Computed values

Compound  System  Theory  Remark  Result
Ru (0001), bare  reaction CoCp(CO)2 → C7H4CoO2* + H* (by C-H scission; CoCp(CO)2 = dicarbonyl(cyclopentadienyl)cobalt) at a full inhibitor layer of acetic acid (bound by AcOH → C2H3O2* + ½ H2; 7.6 per nm²), 1.57 nm² surface unit cell  optB88-vdW//r2SCAN+rVV10  not checked against measurements; a structure isn't fully relaxed; a surface atom is drawn up, over an unknown barrier; from a constrained structure, not a true saddle; the inhibitors move aside, over an unknown barrier  apparent barrier (transition state vs. separated reactants) 5.51 eV; activation barrier from the adsorbed state 6.08 eV; transition-state destabilization by the inhibitor (positive if raised), inhibited minus uninhibited surface at their respective best sites 7.93 eV
amorphous Al2O3 with 7.2 F per nm²  reaction RuCp2 → Ru(C5H5)* + C5H5* (RuCp2 = bis(cyclopentadienyl)ruthenium), 1.11 nm² cell, gas at 10 Pa  transition-state theory on r2SCAN+rVV10  this method missed its lab check on sticking probabilities; a lower path may exist; a structure isn't fully relaxed; one patch of a glass that a learned potential made; the slab has a lower form  Arrhenius activation energy referenced to the adsorbed state at 250 °C 3.17 eV; log10(A / s⁻¹) for the reaction from the adsorbed state at 250 °C 12.3; base-10 logarithm of the unimolecular rate constant from the adsorbed state in s⁻¹ at 250 °C -18.2; log10 kr (reverse reaction, kr in s⁻¹) at 250 °C 8.6; log10 of the site-normalised forward rate (s⁻¹) at 250 °C, reverse step neglected -21.9
wurtzite CoO(0001) with 5.7 bridging OH per nm² (a model of cobalt's native oxide)  (1,3-cyclohexadiene)(p-cymene)ruthenium adsorbed, 1.40 nm² cell, gas at 10 Pa  transition-state theory on optB88-vdW//r2SCAN+rVV10  not checked against measurements; this method nearly closes the oxide's gap  log10 θeq of the intact molecule at 250 °C, neglecting reactions -2.9
W (110), bare  reaction WOCl4 → WOCl3* + Cl* at a full inhibitor layer of butanethiol (bound by BuSH → C4H9S* + ½ H2; 6.1 per nm²), 1.48 nm² surface unit cell  rev-vdW-DF2//r2SCAN+rVV10  not checked against measurements; the inhibitors move aside, over an unknown barrier  energy change of reaction from isolated reactants to adsorbed products 0.04 eV
amorphous HfO2 with 6.7 OH per nm²  reaction OH* + OctPO3H2 → C8H18O3P* + H2O (with further changes of bonds; OctPO3H2 = octylphosphonic acid), 2.39 nm² cell  rev-vdW-DF2//r2SCAN+rVV10  not checked against measurements; one patch of a glass that a learned potential made; other bonds change too  reaction energy from the separated reactants to the separated products -2.25 eV
model native oxide of W: a-WO3, 4.1 OH nm⁻²  reaction C2H5O* + H2 → EtOH + H* at a full inhibitor layer of ethanol (bound by EtOH + OH* → C2H5O* + H2O; 3.4 per nm²), lateral cell area 1.46 nm², under 10 Pa of gas  transition-state theory on HSE06-D3(BJ)//r2SCAN+rVV10  r2SCAN+rVV10 missed its lab check on layers' densities and losses; one patch of a glass that a learned potential made; the loss may only thin the layer  log₁₀ of the net reaction rate per surface site (s⁻¹) at 150 °C, side reactions ignored -20.6; log₁₀ of the net reaction rate per surface site (s⁻¹) at 250 °C, side reactions ignored -16.2; log₁₀ of the net reaction rate per surface site (s⁻¹) at 350 °C, side reactions ignored -13.2; log₁₀ of the net reaction rate per surface site (s⁻¹) at 450 °C, side reactions ignored -11.0
TiN (100), bare  reaction [C3H5O]* + Ru(tmm)(CO)3 → [C3H5O]Ru(tmm)(CO)2* + CO (Ru(tmm)(CO)3 = tricarbonyl(trimethylenemethane)ruthenium) at a full inhibitor layer of acetone (bound by acetone → C3H5O* + ½ H2; 3.4 per nm²), 1.78 nm² surface unit cell  rev-vdW-DF2//r2SCAN+rVV10  not checked against measurements; a higher saddle may lie on the way; from a constrained structure, not a true saddle; its electronic state is in doubt; the constraint may raise the top; the true top may be higher  activation barrier from the adsorbed state 2.86 eV
O-precovered Mo(110) (θ = 0.5 ML, threefold hollows, 2×1 structure)  reaction Ru(dmbd)(CO)3 → C9H9O3Ru* + H* (by C-H scission, on the surface's metal atoms; Ru(dmbd)(CO)3 = tricarbonyl(2,3-dimethylbutadiene)ruthenium), lateral cell area 1.12 nm², under 10 Pa of gas  transition-state theory on rev-vdW-DF2//r2SCAN+rVV10  this method missed its lab check on sticking probabilities; includes a rearrangement of the surface  base-10 logarithm of the unimolecular rate constant from the adsorbed state in s⁻¹ at 250 °C -2.8
AlN(0001), with NH2 on three in four of the top Al atoms and NH3 on the rest, carrying the product of Ru(chd)(CO)3 → Ru(chd)(CO)2* + CO  reaction Ru(chd)(CO)2* + H2 → Ru(chd)(CO)2(H2) (which leaves the surface), 1.00 nm² surface unit cell  rev-vdW-DF2//r2SCAN+rVV10  not checked against measurements; a barrierless path may exist; the polar slab has an unscreened field; the surface rearranged as it relaxed  activation barrier from the adsorbed state 0.52 eV; apparent barrier (transition state vs. separated reactants) 0.18 eV
bare Ge(100), with buckled dimers (p(2×2))  reaction PH2(tBu) → PH2* + tBu* (PH2(tBu) = (tert-butyl)phosphine), 1.28 nm² cell  HSE06-D3(BJ)//r2SCAN+rVV10  r2SCAN+rVV10 missed its lab check on barriers; a higher saddle may lie on the way; a lower path may exist; a structure isn't fully relaxed; an approximate top, which may be no true saddle  activation barrier from the adsorbed state 2.18 eV; apparent barrier (transition state vs. separated reactants) 0.48 eV
bare NiAl(110)  reaction Hf(OtBu)4 → Hf(OtBu)3* + OtBu* (Hf(OtBu)4 = tetrakis(tert-butoxo)hafnium), 0.92 nm² cell  optB88-vdW//r2SCAN+rVV10  not checked against measurements  energy change of reaction from isolated reactants to adsorbed products -0.87 eV
OH/H-terminated Si(100)-(2×1) (one of each per dimer, all OH on the same side of the dimer row)  reaction O-[C3H9Si]* + Hf(NMe2)4 → O-Hf(NMe2)3* + [C3H9Si]NMe2 (Hf(NMe2)4 = tetrakis(dimethylamido)hafnium) at a full inhibitor layer of (dimethylamino)trimethylsilane (bound by SiMe3(NMe2) + H* → SiC3H9* + C2H7N; 3.4 per nm²), lateral cell area 1.18 nm², under 10 Pa of gas  transition-state theory on ωB97M-V//r2SCAN+rVV10  not checked against measurements; from a constrained structure, not a true saddle; with estimated vibrations  Arrhenius activation energy referenced to the adsorbed state at 250 °C 4.00 eV; base-10 logarithm of the unimolecular rate constant from the adsorbed state in s⁻¹ at 250 °C -28.6; log10 of the reaction probability per surface collision at 250 °C -42.4
Si0.5Ge0.5(100)-(2×1), with one H on each dimer atom  MoCl5 adsorbed, 1.22 nm² cell, gas at 10 Pa  transition-state theory on rev-vdW-DF2//r2SCAN+rVV10  not checked against measurements; one random arrangement of the alloy  log10 θeq of the intact molecule at 250 °C, neglecting reactions -5.8
hydroxylated w-ZnO(0001) with 5.6 bridging OH nm⁻²  reaction [C6H6N]* + HfCl4 → Cl* + [C6H6N]HfCl3 at a full inhibitor layer of aniline (bound by aniline + OH* → C6H6N* + H2O; 4.9 per nm²), less one molecule per cell,, 1.44 nm² surface unit cell  rev-vdW-DF2//r2SCAN+rVV10  not checked against measurements; in the adsorbed product the ligand only bridges to the surface; the polar slab has an unscreened field  energy change of reaction from isolated reactants to adsorbed products 0.20 eV
(0001)-oriented 4H-SiC whose topmost Si atoms each carry one OH  reaction O-H* + HfCp(NMe2)3 → O-Hf(C5H5)(NMe2)2* + HNMe2 (HfCp(NMe2)3 = (cyclopentadienyl)tris(dimethylamido)hafnium), 0.98 nm² surface unit cell  HSE06-D3(BJ)//r2SCAN+rVV10  r2SCAN+rVV10 missed its lab check on barriers; a higher saddle may lie on the way; on the hexagonally stacked one of this polytype's two terraces  activation barrier from the adsorbed state 0.23 eV; apparent barrier (transition state vs. separated reactants) -0.58 eV
Cu (111), bare  reaction [C6H6N]* + NiCp2 → C5H5* + [C6H6N]Ni(C5H5) (NiCp2 = bis(cyclopentadienyl)nickel) at a full inhibitor layer of aniline (bound by aniline → C6H6N* + ½ H2; 5.4 per nm²), less one molecule per cell,, 1.48 nm² surface unit cell  optB88-vdW//r2SCAN+rVV10  not checked against measurements  reaction energy from the separated reactants to the separated products 1.21 eV
bare Rh(111)  inhibitor layer of (dimethylamino)trimethylsilane (bound by SiMe3(NMe2) → SiC5H14N* + ½ H2), 0.99 nm² cell, 1.0 molecules per nm²  r2SCAN+rVV10  -  mean surface-adsorbate C-Rh bond length 2.08 Å; mean surface-adsorbate N-Rh bond length 2.20 Å; mean net Bader charge of the largest adsorbed fragment per molecule -0.08 e; μ_cell(inhibited) − μ_cell(uninhibited), positive for the positive end outward 0.73 e Å
β-Si3N4(0001) slab with surface densities of 6.0 nm⁻² for Cl and 6.0 nm⁻² for NH  reaction N-H* + HfCl4 → N-HfCl3* + HCl, 1.50 nm² surface unit cell  r2SCAN+rVV10  -  d(Hf–N) of the new bond in the product 2.32 Å
amorphous SiO2 surface bearing 4.1 OH groups per nm²  reaction O-H* + RuCpEt(CO)2 → O-Ru(C5H5)(CO)2* + C2H6 (RuCpEt(CO)2 = dicarbonyl(cyclopentadienyl)(ethyl)ruthenium) at a full inhibitor layer of acetic acid (bound by AcOH + OH* → C2H3O2* + H2O; 3.4 per nm²), lateral cell area 1.45 nm², under 10 Pa of gas  transition-state theory on optB88-vdW//r2SCAN+rVV10  not checked against measurements; a higher saddle may lie on the way; a spectator ligand has slipped on or left its metal; an unconfirmed saddle; one patch of a glass that a learned potential made; the slab has a lower form; with estimated vibrations  base-10 logarithm of the unimolecular rate constant from the adsorbed state in s⁻¹ at 250 °C -17.0
clean C54-TiSi2(001)  reaction C4H7O* + H2O → butanal + OH* at a full inhibitor layer of butanal (bound by butanal → C4H7O* + H*; 3.8 per nm²), lateral cell area 1.57 nm², under 10 Pa of gas  transition-state theory on rev-vdW-DF2//r2SCAN+rVV10  r2SCAN+rVV10 missed its lab check on layers' densities and losses; the saddle covers only part of the step; the slab has a lower form  Arrhenius activation energy referenced to the adsorbed state at 250 °C 0.04 eV; base-10 logarithm of the unimolecular rate constant from the adsorbed state in s⁻¹ at 250 °C 10.6; log10 kr (reverse reaction, kr in s⁻¹) at 250 °C 6.3; log10 of the reaction probability per surface collision at 250 °C -0.7
Pt (111), bare  MoO2Cl2 adsorbed on a full inhibitor layer of pyridine (bound by pyridine → C5H4N* + ½ H2; 4.2 per nm²), 1.67 nm² surface unit cell  r2SCAN+rVV10  not checked against measurements; the adsorbed precursor is ionized, so this holds only at about one per cell  non-dissociative adsorption energy (negative if bound) -0.97 eV
bare TaN(100) (cubic, distorted)  reaction MoOF4 → MoF4* + O*, lateral cell area 1.54 nm², under 10 Pa of gas  transition-state theory on r2SCAN+rVV10  this method missed its lab check on sticking probabilities; a lower path may exist; a structure isn't fully relaxed; the ideal slab's distortion is peculiar to this cell  Arrhenius activation energy referenced to the adsorbed state at 250 °C 1.30 eV; log10(A / s⁻¹) for the reaction from the adsorbed state at 250 °C 13.5; base-10 logarithm of the unimolecular rate constant from the adsorbed state in s⁻¹ at 250 °C 0.9; log10 of the reaction probability per surface collision at 250 °C 0.0
amorphous MoO3 with 4.1 OH per nm² (a model of molybdenum's native oxide), carrying the product of O-H* + MoO2Br2 → O-MoO2Br* + HBr  H2 adsorbed, 1.46 nm² cell  transition-state theory on r2SCAN+rVV10  not checked against measurements; one patch of a glass that a learned potential made; the precursor's own reaction is doubtful  log10 of the attempt frequency for molecular desorption in s⁻¹ at 250 °C 12.1; 150 °C rate constant for desorption as the intact molecule, as log10(k/s⁻¹) 12.3; 250 °C rate constant for desorption as the intact molecule, as log10(k/s⁻¹) 12.3; 350 °C rate constant for desorption as the intact molecule, as log10(k/s⁻¹) 12.3; 450 °C rate constant for desorption as the intact molecule, as log10(k/s⁻¹) 12.2
hydroxylated monoclinic ZrO2(-111), with 4.5 bridging OH per nm², carrying the product of Ru(dmbd)(CO)3 → Ru(dmbd)(CO)2* + CO  reaction Ru(dmbd)(CO)2* + H2 → Ru(dmbd)(CO)2(H2) (which leaves the surface), 1.33 nm² surface unit cell  r2SCAN+rVV10  not checked against measurements  activation barrier from the adsorbed state 0.81 eV; apparent barrier (transition state vs. separated reactants) 0.61 eV; energy change of reaction from isolated reactants to adsorbed products 0.14 eV; reaction energy from the separated reactants to the separated products 0.83 eV; energy required to desorb the gaseous product 0.69 eV
bare WC(0001), ending in W  reaction MoO2Cl2 → MoO2Cl* + Cl*, 0.88 nm² cell  rev-vdW-DF2//r2SCAN+rVV10  not checked against measurements  ΔEr for forming the adsorbed products from the non-interacting reactants, with the surface annealed -5.09 eV